First-principles data

Q: What does one-shot HSE06 on r²SCAN+rVV10 orbitals and geometries give for a free-standing (010) film of 6 cation layers cut from polar orthorhombic (Pca21) HfO2 (polar axis c, with 2 HF taken up on each face per 26 Å² cell) (remark: not checked against measurements; sensitive to the arrangement of H; the k-mesh can miss a band edge)?
A: The ionisation energy (mean of both faces) is 8.68 eV, the electron affinity (mean of both faces) is 2.35 eV and the calculated band gap (counting any surface states) is 6.33 eV.

Q: What does HSE06 on r²SCAN+rVV10 geometries give for a Pca2_1 ZrO2 (001) slab in vacuum (6 cation layers) (polar axis c, 1×2 cell, with 3 × (F⁻ added on the positive face and O replaced by F on the negative face) per 53 Å² cell) (remark: not checked against measurements; the k-mesh can miss a band edge)?
A: The ionisation energy (polarization's positive face) is 8.06 eV, the ionisation energy (polarization's negative face) is 8.33 eV, the electron affinity (polarization's positive face) is 2.81 eV, the electron affinity (polarization's negative face) is 3.08 eV and the calculated band gap (counting any surface states) is 5.25 eV.

Q: What does one-shot HSE06 on r²SCAN+rVV10 orbitals and geometries give for an unsupported 6-cation-layer Hf0.5Zr0.5O2 (010) slab cleaved from the monoclinic P21/c phase (Hf and Zr in alternate planes, bare) (remark: not checked against measurements; the k-mesh can miss a band edge)?
A: The ionisation energy (mean of both faces) is 9.00 eV, the electron affinity (mean of both faces) is 3.67 eV and the calculated band gap (counting any surface states) is 5.33 eV.